Calculated properties

ZrNiGa5 [P4/mmm]; r2SCAN meta-GGA; CIELAB lightness L*: 78; a* coordinate in CIELAB color space: 3; CIELAB b* (+ yellow, − blue): 0.00; chroma (C*ab): 3
Ba4SrSn3O12 [Im-3m]; r2SCAN meta-GGA; compression modulus: 116 GPa
InZnAsTe [R3m]; r2SCAN+rVV10; ΔHf: -0.44 eV/atom
PtIrY2Si4 [Amm2]; r2SCAN meta-GGA; Bader partial charge averaged over Y sites: 1.76 e; Bader partial charge averaged over Ir sites: -2.62 e; Bader partial charge averaged over Pt sites: -2.36 e; Bader partial charge averaged over Si sites: 0.37 e
Ru2PdPt9 [P4/mmm]; r2SCAN meta-GGA; volume: 15.1 Å3/atom
Ca3C3S [P1]; r2SCAN meta-GGA; calculated change in the smallest direct energy gap per unit volumetric strain: 0.78 eV; K: 63.8 GPa
Hf2TiRh4As4 [Pm]; r2SCAN meta-GGA; nearest-neighbour Rh–As distance: 2.42 angstrom; nearest-neighbour Ti–As distance: 2.55 angstrom; nearest-neighbour Hf–Rh distance: 2.79 angstrom; nearest-neighbour Hf–As distance: 2.81 angstrom
TcCs2OBr5 [I4mm]; r2SCAN+rVV10; ΔHf: -1.37 eV/atom
CrBiBO5 [C2/c]; HSE06 hybrid DFT; calculated energy gap: 0.55 eV
WMnLi4O6 [C2]; HSE06 hybrid DFT; maximum absolute site-projected moment within Mn spheres: 4.17 μ_B
Dy4RhCd [F-43m]; r2SCAN meta-GGA; nearest-neighbour Dy–Rh distance: 2.79 angstrom; shortest Cd–Cd bond length: 3.07 angstrom; nearest-neighbour Dy–Cd distance: 3.25 angstrom
VPbKCl6 [P312]; r2SCAN+U+rVV10; absolute local spin moment on V including SOC: 1.76 μ_B; net spin moment μS from a spin-orbit calculation: 2.00 μB per formula unit
Al5IrZr [P4/mmm]; r2SCAN meta-GGA; ρλ product along the least favorable axis: 20.1 ×10⁻¹⁶ Ω m²
CuPt2Rh [I4/mmm]; r2SCAN meta-GGA; atomization energy per atom with SOC: 4.95 eV/atom
BaPtAgSb2 [P4/nmm]; r2SCAN+rVV10; interband imaginary permittivity ε″ at 0.5 eV: 40; interband imaginary permittivity ε″ at 0.75 eV: 30; interband imaginary permittivity ε″ at 1 eV: 28; interband imaginary permittivity ε″ at 1.25 eV: 16; interband imaginary permittivity ε″ at 1.5 eV: 12; interband imaginary permittivity ε″ at 2 eV: 7.4
CoBaP [Cmce]; r2SCAN meta-GGA; maximum local spin magnetic moment μ_spin within a sphere: 0.90 μ_B; energy difference E_non-AM − EAM between the most stable non-altermagnetic and altermagnetic orders: -32 meV per magnetic atom